First-principles data

With r2SCAN ΔSCF on r2SCAN+rVV10 geometries, we obtain for a C atom (in C8H18MoN2; bonded to 3 H and C; one of 6 alike) of the adsorbed product of the step O-H* + O-Mo(NtBu)2(NMe2)* → (O)2Mo(NtBu)2* + HNMe2 (earlier: Mo(NtBu)2(NMe2)2 binds at O-H and loses NMe2 as HNMe2) on amorphous SiO2 with 4.1 OH per nm² (coverage 0.69 per nm²) (remark: not checked against measurements; one small patch, and a learned potential made the glass; the surface is metastable, as it has a lower form; the product may have lower forms) a core-level C 1s binding-energy shift (relative to C bonded to 3 H and C in gaseous Mo(NtBu)2(NMe2)2) of 0.11 eV, an initial-state part of the C 1s shift (relative to C bonded to 3 H and C in gaseous Mo(NtBu)2(NMe2)2) of 0.61 eV and a final-state (screening) part of the C 1s shift (relative to C bonded to 3 H and C in gaseous Mo(NtBu)2(NMe2)2) of -0.50 eV.